Simulation summary

According to HSE, a sheet of TaTe2 (tantalum ditelluride) has a calculated gap between filled and empty levels of 0.000 eV.